First-principles data

- monoclinic ZrO2 (P21/c), La on Zr's site next to a vacancy of O, charge +2, spin 1/2, on the O site with 3 Zr at a mean 2.09 Å, about C1 symmetry, nucleus: Zr with 7 O at 2.07 to 2.22 Å, 4.37 Å from the atom with the most spin: PBEsol on HSE06 geometries (remark: the isotropic part is numerically unsure by about 3 MHz; the isotropic part lacks core polarization) isotropic ⁹¹Zr hyperfine coupling a -3.70 MHz